Task: estimate the DFT-HSE06 result for CsTl2MoCl8 [P2/m].
Answer: calculated least direct gap 0.48 eV

Q: What does r2SCAN+U give for SrCaMnTiO₆ [P2₁]?
A: The elastic constant (C44) is 112 GPa, the elastic constant (C55) is 116 GPa, the elastic constant (C66) is 78.7 GPa, the elastic constant (C15) is 3.2 GPa, the elastic constant (C25) is 2.0 GPa and the elastic constant (C35) is -4.3 GPa.

Task: estimate the r2SCAN+U result for BiMnO₃ [Cc].
Answer: magnetisation 0.75 T and spin polarisation at Fermi level 100 %
In the lab, BiMnO3 (monoclinic perovskite, C2/c) shows a saturation moment per atom of 0.72 μB.

Task: estimate the DFT-r2SCAN result for Zr₄Zn₂N [Fd-3m].
Answer: unscreened plasma energy of free electrons 1.69 eV, lowest plasmon 15.54 eV, sunlight absorbed by an opaque piece 45 %, daylight through a 10 nm film 23 % and mean interband ε2 from 800 to 2500 nm 34

Q: What does DFT-r2SCAN give for Sr₂NiAgAs₄ [Amm2]?
A: The elastic constant (C11) is 110 GPa, the elastic constant (C12) is 47.3 GPa, the elastic constant (C13) is 52.7 GPa, the elastic constant (C22) is 95.0 GPa, the elastic constant (C23) is 54.4 GPa and the elastic constant (C33) is 121 GPa.

Task: estimate the DFT-r2SCAN result for MgInGe [P-62m].
Answer: resistivity times mean free path along worst axis 23.1 ×10⁻¹⁶ Ω m²

Q: What does DFT-r2SCAN give for Cs₃Hg₂F₉ [P-3m1]?
A: The nearest neighbours (Hg–F) is 2.12 Å and the nearest neighbours (Cs–F) is 3.11 Å.

Q: What does DFT-r2SCAN give for Ti₂VCo₃ [P-3m1]?
A: The permittivity at 633 nm (ε1) is 15 and the permittivity at 633 nm (ε2) is 19.